Calculated properties

the first transition state in the aqueous oxidation of the Si-Si bond of SiHF-Si on an edge of a ten-atom cage cut from silicon and capped with H, as on a (100) face (a cluster model of silicon) by H2SO5, 3 further explicit waters, etchant at 1 mol/L, its parts already together, multistep oxidation; at this point: Si-O forms and H transfer / ωB97M-V/SMD//B3LYP-D4 / Wiberg bond index of the Si–Si bond to the leaving group: 0.94 / net atomic charge of the silicon centre from intrinsic atomic orbitals: 0.77 e / IAO charge q(Si) of the leaving atom: 0.01 e / Wiberg bond index (WBI) for the incipient Si–O bond: 0.48
the second transition state in the aqueous cleavage of the Si-Si bond of SiF3-SiH2PH2 (a cluster model of phosphorus-doped silicon) by water, 3 further explicit waters, in pure water, associative path; at this point: Si-Si breaks and H transfer / ωB97M-V/SMD//B3LYP-D4 / Wiberg bond index of the Si–Si bond to the leaving group: 0.17 / net atomic charge of the silicon centre from intrinsic atomic orbitals: 2.06 e / IAO charge q(Si) of the leaving atom: -0.18 e
first transition state in the aqueous cleavage of the Si-Si bond of SiH(NH2)2-SiH3 (a cluster model of silicon-rich nitride) by HF, 3 further explicit waters, etchant at 1 mol/L, associative path; at this point: Si-F forms / ωB97M-V/SMD//B3LYP-D4 / Wiberg bond index of the Si–Si bond to the leaving group: 0.96 / net atomic charge of the silicon centre from intrinsic atomic orbitals: 1.08 e / IAO charge q(Si) of the leaving atom: 0.38 e / Wiberg bond index (WBI) for the incipient Si–F bond: 0.10
second intermediate in the aqueous cleavage of the Si-Si bond of SiH-Si at a corner of a ten-atom cage cut from silicon and capped with H, as on a (111) face (a cluster model of silicon) by OH⁻ with N(CH3)4⁺, 3 further explicit waters, etchant at 1 mol/L, its parts already together, associative path; at this point: with the bond broken and a new group on the center / ωB97M-V/SMD//B3LYP-D4 / Wiberg bond index of the Si–Si bond to the leaving group: 0.36 / net atomic charge of the silicon centre from intrinsic atomic orbitals: 0.59 e / IAO charge q(Si) of the leaving atom: -0.17 e / Si-O WBO (newly formed bond): 0.56
the second transition state in the aqueous cleavage of the Si-Si bond of Si(OH)3-Si(OH)3 (a cluster model of silicon) by OH⁻, 3 further explicit waters, etchant at 1 mol/L, associative path; at this point: Si-Si breaks / ωB97M-V/SMD//B3LYP-D4 / Wiberg bond index of the Si–Si bond to the leaving group: 0.37 / net atomic charge of the silicon centre from intrinsic atomic orbitals: 1.74 e / IAO charge q(Si) of the leaving atom: 1.03 e
first transition state in the aqueous cleavage of the Si-Si bond of SiH3-SiH3 (a cluster model of silicon) by HF2⁻, no further explicit waters, etchant at 1 mol/L, associative path; at this point: Si-F forms / ωB97M-V/SMD//B3LYP-D4 / Wiberg bond index of the Si–Si bond to the leaving group: 0.96 / net atomic charge of the silicon centre from intrinsic atomic orbitals: 0.64 e / IAO charge q(Si) of the leaving atom: 0.32 e / Wiberg bond index (WBI) for the incipient Si–F bond: 0.33
TS1 along the solution-phase (water) Si-Si bond-cleavage path of SiH$_2$(SiH$_3$)-SiH$_3$, a Si cluster model, by the HF$_2$⁻ ion, 2 further explicit waters, etchant at 1 mol/L, associative path; at this point: Si-F forms / ωB97M-V/SMD//B3LYP-D4 / Wiberg bond index of the Si–Si bond to the leaving group: 1 / net atomic charge of the silicon centre from intrinsic atomic orbitals: 0.30 e / IAO charge q(Si) of the leaving atom: 0.39 e / Wiberg bond index (WBI) for the incipient Si–F bond: 0.13
transition state in the aqueous oxidation of the Si-Si bond of Si(SiH3)(OH)2-SiH3 (a cluster model of silicon) by HOCl, 3 further explicit waters, etchant at 1 mol/L, one-step oxidation; at this point: 2 Si-O bonds form, Si-Si breaks, O-Cl breaks and 2 H transfers / ωB97M-V/SMD//B3LYP-D4 / Wiberg bond index of the Si–Si bond to the leaving group: 0.86 / net atomic charge of the silicon centre from intrinsic atomic orbitals: 1.10 e / IAO charge q(Si) of the leaving atom: 0.28 e / Wiberg bond index (WBI) for the incipient Si–O bond: 0.39